Simulation summary

| crystal | case | theory | remark | solution energy (taking up monoclinic NbON and giving off monoclinic ZrO2) [eV per Nb] | change on doping in the vacuum-level step (face near the dopants minus far face) [eV] |
|---|---|---|---|---|---|
| M-phase (P21/c) ZrO2 (001) film with 6 layers of metal ions and vacuum on both sides | 2×1, no adsorbates, 1 Nb_Zr + 1 N_O / 54 Å², dopants in the outermost cation layer | PBEsol on r2SCAN+rVV10 geometries | not checked against measurements | -0.126 | -0.26 |